DFT results

SCAN run on Cs2K2Mg4Sb3As (space group I4mm) finished: mean electron mass = 0.18 m_e
r2SCAN+rVV10 run on Ca2LiGa3Al4 (space group P-4m2) finished: energy of formation = -0.36 eV/atom
GFN1-xTB (tight binding) run on In2GaAlN4 (space group Imm2, orthorhombic), biaxial ε∥ = -1%, (001) plane finished: energy relative to the unstrained cell = 0.939 meV/atom, mean in-plane stress, positive in tension = -0.972 GPa
RS-DDH run on ZnGa2S2TeSe (space group P1, triclinic), [001] axis strained uniaxially by +1.6% finished: computed smallest direct gap = 2.420 eV, median energy of the optical transitions = 5.995 eV